First-principles data

With r2SCAN, we obtain for an O atom (bonded to 4 Zn; 2.69 Å from the defect) at interstitial H (charge -1; as a hydroxyl; nearest metals Zn at 2.4 Å, Zn at 2.5 Å, Zn at 2.6 Å, Zn at 2.6 Å and Ga at 3.2 Å) in amorphous Ga-Zn oxide (Ga:Zn = 1:2) (remark: not checked against measurements; a learned potential made the glass; metals trap two of the electrons, and in HSE06 such forms are almost never as stable as charge +1; includes a lasting rearrangement of the glass; without the cell's charged background, about 0.2 eV higher per unit of positive charge; with the core hole its sign may differ) an initial-state O 1s binding-energy shift (relative to its element's mean in the defect-free film) of 0.23 eV and an initial-state O 1s binding-energy shift (relative to the same atom without the defect) of -0.21 eV.